Computed values

The Sc(Hf)–Ta(Hf) center in monoclinic HfO2 (in its lowest form at each charge) was studied in r²SCAN (remark: the supercell may bias an open shell's anisotropy; not checked against measurements), where its lowest eigenvalue of the elastic dipole tensor in charge state -1, with the Fermi level at the VBM (positive for lattice expansion) equals -5.0 eV, its elastic dipole P_mid (intermediate eigenvalue, positive for outward expansion of the crystal), charge -1, E_F = VBM equals -2.8 eV and its P_1 in the -1 charge state for E_F = E_v (elastic dipole principal values ordered P_1 ≥ P_2 ≥ P_3, positive for dilatation of the crystal) equals 2.2 eV.
Within rev-vdW-DF2, the band of the twist of NH2 bonded to two Si (mixed with the Mo-N stretch of N bonded to Mo and Si; one mode per cell) at the reacting site before the step N-MoCl4* + NH3 → N-MoCl3(NH2)* + HCl (earlier: MoCl5 binds at N-H and loses Cl as HCl; one surface proton had also moved) on (0001) face of beta-Si3N4 carrying 6.0 NH2 sites and 6.0 NH sites per nm² (1.5 nm² cell) (remark: not checked against measurements) is found to have an IR band intensity per simulation cell (electric field along the surface normal) of 28 km/mol.
Nb on Al's site in Ru2Al3 (I4/mmm) (the lowest of the inequivalent sites) was studied in r²SCAN, where its q_Bader(Nb) equals 1.34 e, its magnetic moment on the Nb atom equals 0 μ_B, its Ω_rel equals 5.3 Å³, its nearest Nb–Ru separation equals 2.67 Å and its nearest Nb–Al separation equals 2.85 Å.
A Hg(Zr) center in monoclinic ZrO2 (#14) (charge -1, spin 1/2, about C1 symmetry, nucleus: Zr with 7 O at 2.06 to 2.29 Å, 2.11 Å from the atom with the most spin) was studied in PBEsol on HSE06 geometries (remark: this charge is never the stable one; the isotropic part is numerically unsure by about 3 MHz; the isotropic part lacks core polarization), where its ⁹¹Zr Fermi contact term A_iso equals 6.97 MHz.
the gas-phase ion-pair formation e⁻ + Hf(NMe2)(OH)3 → Hf(NMe2)(OH)2⁺ + OH⁻ + e⁻ was studied in CCSD(T)//ωB97X-D3(BJ) (remark: not checked against measurements), where its thermodynamic threshold energy at 0 K equals 9.83 eV.
The band of the skeletal bend at CH bonded to two C (mixed with the C-C stretch of CH bonded to two C; skeletal bend at C bonded to two C and Si; the higher in wavenumber of 2 such; one mode per cell) at the reacting site after the step O-H* + SiPh(OMe)3 → O-SiPh(OMe)2* + MeOH on hydroxylated (101) face of α-cristobalite SiO2 with 4.9 OH nm⁻² present as single silanols (1.6 nm² cell) was studied in rev-vdW-DF2 (remark: not checked against measurements; the product may have lower forms), where its IR band intensity per simulation cell (electric field along the surface normal) equals 0.6 km/mol.
The Mn(Ga)–Va(N) center in wurtzite GaN (#186) (net spin 3 μB at charge +2 and 4 μB at charge +1) was studied in DD-r²SCAN (remark: such values missed their lab check), where its emission bandwidth at 0 K for electron capture by a center of charge +2 equals 0.45 eV.
Within HSE06, the F(C)–P(C) center in 4H-SiC (#186) (4H polytype, charge +1, spin 1/2, on the quasi-cubic site of C and the quasi-cubic site of C, about C1 symmetry, nucleus: C with 4 Si at 1.86 to 1.90 Å, 1.86 Å from the atom with the most spin) is found to have an isotropic ¹³C hyperfine coupling constant of 38.5 MHz, a ¹³C anisotropic hyperfine parameter b (A∥ = a + 2b) of 4.73 MHz, a spin density integrated over the atom's Voronoi cell of 0.063 electrons, a PAW-sphere s spin population of the atom of 0.006 electrons and a p-orbital spin population in the atom's PAW sphere of 0.020 electrons.